BN [F-43m], vacancy of B next to a vacancy of N, charge -1, spin 1/2, about Cs symmetry, nucleus: N with 4 B at 1.56 to 1.59 Å, 2.44 Å from the atom with the most spin by HSE06 -> nitrogen-14 hyperfine interaction tensor eigenvalue closest to zero 4.85 MHz, intermediate-magnitude principal value of the ¹⁴N hyperfine tensor 4.93 MHz, A(¹⁴N) principal value (largest in magnitude) 11.9 MHz, core polarisation term of the ¹⁴N isotropic HFCC -2.10 MHz
beta-Si$_{3}$N$_{4}$, defect pair of C incorporated on the Si sublattice and C incorporated on the N sublattice, charge +2, spin 1/2, on the N site with 3 Si at a mean 1.73 Å, about Cs symmetry, nucleus: N with 3 Si at 1.73 to 1.76 Å, 3.04 Å from the atom with the most spin, mean of 2 alike by HSE06 -> nitrogen-14 hyperfine interaction tensor eigenvalue closest to zero 1.77 MHz, intermediate-magnitude principal value of the ¹⁴N hyperfine tensor 1.78 MHz, A(¹⁴N) principal value (largest in magnitude) 5.25 MHz, core polarisation term of the ¹⁴N isotropic HFCC -0.97 MHz
sinoite (Si$_{2}$N$_{2}$O), defect pair of the Si vacancy and the N vacancy, charge 0, spin 1/2, about C1 symmetry, nucleus: N with 2 Si at 1.71 to 1.72 Å, with the most spin by HSE06 -> nitrogen-14 hyperfine interaction tensor eigenvalue closest to zero -14.3 MHz, intermediate-magnitude principal value of the ¹⁴N hyperfine tensor -15.0 MHz, A(¹⁴N) principal value (largest in magnitude) 103 MHz, core polarisation term of the ¹⁴N isotropic HFCC -38.7 MHz
wurtzite GaN [P63mc], vacancy of Ga next to a vacancy of N, charge -1, spin 1/2, about C1 symmetry, nucleus: N with 3 Ga at 1.92 to 1.93 Å, with the most spin by HSE06 -> nitrogen-14 hyperfine interaction tensor eigenvalue closest to zero -1.34 MHz, intermediate-magnitude principal value of the ¹⁴N hyperfine tensor -1.40 MHz, A(¹⁴N) principal value (largest in magnitude) 114 MHz, core polarisation term of the ¹⁴N isotropic HFCC -39.1 MHz
wurtzite AlN, Al vacancy, charge 0, spin 3/2, about C3v symmetry, nucleus: N with 3 Al at 1.86 Å, 3.36 Å from the atom with the most spin by HSE06 -> nitrogen-14 hyperfine interaction tensor eigenvalue closest to zero 1.60 MHz, intermediate-magnitude principal value of the ¹⁴N hyperfine tensor 1.60 MHz, A(¹⁴N) principal value (largest in magnitude) 27.2 MHz, core polarisation term of the ¹⁴N isotropic HFCC -8.70 MHz